First-principles data

Formula  Symmetry  System  Method  Remark  Result
Pb4Sn3S6Se  Cm  +2% uniaxial strain along [010]  PBEsol  -  theoretical VBM–CBM gap 0.00 eV
triclinic C2H6N10O2  P-1, #2  -2% (001) biaxial strain  HSE06+D3  -  longest O–neighbour distance in the first coordination sphere 1.304 angstrom; out-of-plane strain normal to (001) 0.556 %
In5GaTe8  I-4  +3% uniaxial strain along [001]  r2SCAN  -  unit cell dimension a 10.07 angstrom; c-axis length 9.278 angstrom; density 5.871 g cm⁻³; average distance from each atom to its closest neighbor 2.815 angstrom; minimum distance from In to its nearest neighbors 2.838 angstrom; longest In–neighbour distance in the first coordination sphere 3.294 angstrom
GaGeBi2  Fm-3m  -  r2SCAN  -  density 9.269 g cm⁻³; average distance from each atom to its closest neighbor 3.194 angstrom; unit cell dimension a 7.377 angstrom; ⟨d⟩ from the Ge site to its 8 NNs 3.194 angstrom
rhombohedral Na3TaSeTe3  R3m, #160  -  PBEsol  without LO-TO splitting  maximum zone-center phonon frequency (no LO-TO splitting) 276 cm^-1
tetragonal TaRhNiZn  I-4m2, #119  -  r2SCAN  -  cell volume per atom 13.7 Å³/atom
triclinic BaLi2GeSSe3  P1, #1  -  HSE06  -  cell volume per atom 24.9 Å³/atom
TiSi  Cmmm  -  r2SCAN+rVV10  -  density of states N(E) averaged over approximately EF ± 0.2 eV 0.535 states/eV per atom; mean Fermi speed 4.833 10⁵ m/s
SeS  P1  -  LDA  doubtful  hole effective mass (harmonic mean over directions) 0.799 m_e
Li2GaMnSe4  P2/m  spins ferromagnetic  AM05  -  density of states N(E) averaged over approximately EF ± 0.4 eV 0.296 states/eV per atom; spin polarisation of the electronic states near the Fermi level 27.23 %; largest on-site spin moment 3.490 μ_B
tetragonal Cs2NaSbClF5  I4mm, #107  -  PET-OMat-S+D3(BJ) (machine-learned potential)  without LO-TO splitting  maximum zone-center phonon frequency (no LO-TO splitting) 400 cm^-1
Mo2ZrVSe8  Pmm2  -  rVV10  -  net spin moment 0.05 μB per atom
hexagonal CaNiSi2  P6_3/mmc, #194  -  PBEsol  -  formation energy -0.64 eV per atom
cubic CdNbF6  Fm-3m, #225  constrained to the PbNbF6 lattice  PBEsol  doubtful: two programs disagree under PBEsol  density of states N(E) averaged over approximately EF ± 0.2 eV 0.930 states/eV per atom
monoclinic Ni3Pt5Si4  C2, #5  -  PET-OMat-S (machine-learned potential)  -  cell volume per atom 14.6 Å³/atom
trigonal Ca2CN2H2  P-3m1, #164  -  HSE06  -  compression modulus 58 GPa
monoclinic RuWMoO8  Cm, #8  -  PBEsol  -  minimum distance from W to its nearest neighbors 1.767 angstrom; longest W–neighbour distance in the first coordination sphere 2.095 angstrom
TiTa3  Fm-3m  -  PBEsol  -  unit cell dimension a 6.519 angstrom; density 14.16 g cm⁻³; average distance from each atom to its closest neighbor 2.823 angstrom
tetragonal V4Co5Bi5  I-4, #82  -  HSE06  -  theoretical VBM–CBM gap 1.17 eV
monoclinic In3GaP4O16  C2, #5  -  MS2  -  conduction-band effective mass 0.30 m_e
tetragonal OsPt4Ni3  I4/mmm, #139  -  MACE-MPA-0 (machine-learned potential)  -  elastic tensor component C44 121.0 GPa; Poisson's ratio from the Hill-averaged bulk and shear moduli 0.326; speed of sound (longitudinal, polycrystalline) 4.682 km/s; speed of sound (shear waves, polycrystal) 2.379 km/s; Debye temperature from elastic wave velocities 331.1 K
monoclinic TiVPtSe6  Cm, #8  -  rev-vdW-DF2  -  cell volume per atom 21.2 Å³/atom
orthorhombic ScHSSe  Cmc2_1, #36  -  LDA  -  theoretical VBM–CBM gap 0.87 eV
HfTe2  P63mc  +1.6% biaxial strain in the (0001) plane, other dimensions held  WC  -  density of states N(E) averaged over approximately EF ± 0.2 eV 0.251 states/eV per atom